Calculated properties

Task: estimate the r²SCAN molecular dynamics result for the recoil ejection of CuO from the surface of initially bare Cu(111), then modified (added O: 1.5 per nm²) (kick along the outward normal to the group CuO as a whole with ligands that it shared with its neighbours, which has 9 Cu-Cu and 2 O-Cu bonds to the surface and whose Cu lies 1.09 Å below the highest atom, 0.66 nm² cell at 0 K, one trajectory after a recoil of 7.744 eV).
Answer: vertical displacement of CuO at 13.43 fs 0.570 Å, vertical displacement of CuO at 26.17 fs 1.05 Å, vertical displacement of CuO at 41.91 fs 1.56 Å, vertical displacement of CuO at 61.77 fs 2.06 Å, vertical displacement of CuO at 81.8 fs 2.56 Å and vertical displacement of CuO at 100.89 fs 3.03 Å

Q: What does LAK on r²SCAN geometries give for a Zn atom (bonded to 5 O; 3.79 Å from the defect) at an O vacancy holding one H (charge -1; as H on metal; the missing O was bonded to 3 Ga; nearest metals Ga at 1.6 Å, Ga at 1.7 Å, Ga at 2.1 Å, Ga at 3.2 Å and Ga at 3.6 Å) in gallium zinc oxide (amorphous, 5 Ga per 1 Zn) (remark: such values missed their lab check; a learned potential made the glass; metals trap two of the electrons)?
A: The C_Q (e²qQ/h) of ⁶⁷Zn is -10.1 MHz.

Q: What does r²SCAN+rVV10 give for MeOH adsorbed on AlN(10-10), with one F on each top Al and one H on each top N (coverage 1.08 per nm², intact) (remark: not checked against measurements)?
A: The binding energy to the surface (negative if bound) is -0.79 eV.

Task: estimate the hybrid DFT (HSE06) result for the N-decorated V_O near the interface between Al2O3 and GaN(0001) (1.1 Å into the amorphous Al2O3 from interface 2, the N face, (000-1), of GaN against Al2O3) (remark: one site in one model).
Answer: net spin magnetic moment in charge state -1 0.00 μB, d_min of the N atom (bond to Al, q = -1) 1.749 Å and q_IAO(N), charge state -1 -1.17 e

Q: What does DFT (r2SCAN) give for amorphous WSi2 with one W atom replaced by Hf (mean over sites) (remark: not checked against measurements; a learned potential made the glass)?
A: The substitution energy with bulk Hf and bulk W as reference states is -0.40 eV.

Q: What does rev-vdW-DF2 give for AlH3(N(CH3)3) adsorbed on Al/Sc-terminated Al3Sc(111) precovered with 3.4 N(CH3)2 per nm² (1.16 nm² cell) (remark: this method missed its lab check on clean surfaces; the layer rearranges into a higher form than its reference, and a lower one may exist; an adsorbed state may be short-lived; it may split as it lands)?
A: The adsorption energy difference from the bare surface (positive if weaker) is 0.98 eV.

Task: estimate the B3LYP-D4/C-PCM result for the second transition state in the aqueous cleavage of the Si-O bond of Si(CH2OH)(OH)2-OSiH3 (a cluster model of a low-k film or a silane's monolayer) by acid hydrolysis with H3O⁺ (3 further explicit waters, etchant at 1 mol/L, associative path; at this point: Si-O breaks and H transfer).
Answer: d(Si–O) for the bond to the leaving group 2.028 Å and imaginary-mode frequency νi (magnitude) 336 1/cm

Task: estimate the PBEsol on r²SCAN geometries result for Re on Ni's site in amorphous Ni50Zr50 (mean over sites) (remark: not checked against measurements; a learned potential made the glass; only 2 sites gave a value).
Answer: substitution energy with bulk Re and bulk Ni as reference states 0.86 eV

Task: estimate the PBEsol ΔSCF on r²SCAN+rVV10 geometries result for a Ta atom (in Cl4Ta; bonded to 4 Cl, and to N of the surface) of the adsorbed product of the step TaCl5 → TaCl4* + Cl* on pristine TiN (100) facet (coverage 0.86 per nm²) (remark: not checked against measurements; the product may have lower forms; less sure for a transition metal in a compound).
Answer: XPS chemical shift of Ta 4f7/2 vs. Ta bonded to 5 Cl in TaCl5(g) (adsorbate-free surface work function added) -6.61 eV

Task: estimate the hybrid DFT (HSE06) result for an Si vacancy containing added H near the interface of Si4O5N2 with the (001) face of Si (3.4 Å into the Si from interface 1) (remark: one site in one model; a nearby site is lower; a lower state of another sort isn't counted; a broken-symmetry spin state; not checked against measurements).
Answer: E_bind w.r.t. interstitial H lying 5.5 Å into the Si (mid-gap Fermi energy in Si, positive for exothermic binding) 2.29 eV

Task: estimate the optB86b-vdW on r²SCAN geometries result for Si migration by the interstitial mechanism in V2N in P-31m (remark: not checked against measurements).
Answer: barrier to migration parallel to the (001) plane 1.94 eV, activation energy for migration in three dimensions 2.66 eV and solution energy at the highest saddle point, relative to bulk Si 5.90 eV

Q: What does r²SCAN+rVV10 give for the reaction La-O + HF → La-F + H-O of one molecule with one La-O bond in amorphous phase of La2Hf2O7 (at one 2.55 Å bond picked as typical, with the attacked La bonded to 8 O, and the leaving O to 1 Hf and 3 La at angles of 90°, 102° and 103° to the bond, in the product) (remark: a learned potential made the glass; other bonds change too; the molecule falls apart with no barrier; the attacked bond doesn't fully break)?
A: The distance of the departing oxygen atom from the attacked lanthanum atom is 2.86 Å, the d(La–F) between the attacked atom and the F from the molecule is 2.94 Å, the F–H distance (F from the molecule, H the transferred atom) is 1.34 Å and the internuclear distance r from the migrating H to the leaving-group O is 1.01 Å.